Computed values

compound, symmetry, system, theory, remark, γ_surf [J/m²]
Ir1 Ni1 Si2 Ti2, Pmn21, "(1 0 0) surface, film 7.4 angstroms in thickness", MACE-MPA-0 (machine-learned potential), -, 2.4
monoclinic Li2ZrO3, C2/c, "(0 1 0) surface, film 13.6 angstroms in thickness", GGA-PBE, -, 2.2
Hf1 O4 Ti1, C2/m, "(0 0 1) surface, film 19.4 angstroms in thickness", r2SCAN meta-GGA, -, 0.7
zinc-blende CdS, F-43m, "(110) surface, 8.3 Å film", GGA-PBE, -, 0.3
Co1 Fe2 Mn1 Ni2, P2/m, "(0 0 1) surface, film 12.2 angstroms in thickness", WC, doubtful: it includes the strain energy of another functional's geometry, 2.4
Ag1 I1 O4, I-42m, "(1 1 0) surface, film 3.7 angstroms in thickness", SevenNet-l3i5 (machine-learned potential), -, 0.1
Mo1 Ni1, P4/mmm, "(1 1 0) surface, film 9.2 angstroms in thickness", GGA-PBE, doubtful: it includes the strain energy of another functional's geometry, 2.5
Cd1 Hg1 S2, Pca21, "(1 0 0) surface, film 3.6 angstroms in thickness", GGA-PBEsol, -, 0.2
ilmenite-type KSbO3, -, "(11-20) surface, film 5.5 angstroms in thickness", GGA-PBE, -, 0.5
CoP2, P21/c, "(010) surface, 11.1 Å film", GGA-PBEsol, doubtful: it includes the strain energy of another functional's geometry, 2.1
TiSnS4, Imma, "(110) surface, 5.1 Å film", MACE-MPA-0 (machine-learned potential), -, 0.3
Ca2CuO2Cl2, I4/mmm, "(100) surface, 7.7 Å film", GGA-PBEsol, -, 0.8
Co1 Ir1 Si2, P21, "(0 0 1) surface, film 13.9 angstroms in thickness", r2SCAN+rVV10, doubtful: it includes the strain energy of another functional's geometry, 1.9
Ni1 Pd1, R-3m, "(10-10) surface, film 6.2 angstroms in thickness", PET-OMat-S (machine-learned potential), -, 1.7
Ni2 S2 Tl1, I4/mmm, "(1 0 1) surface, film 3.6 angstroms in thickness", GGA-PBEsol, -, 0.5
zinc-blende MgSe, -, "(1 1 0) surface, film 12.6 angstroms in thickness", PBEsol+D3, doubtful: it includes the strain energy of another functional's geometry, 0.7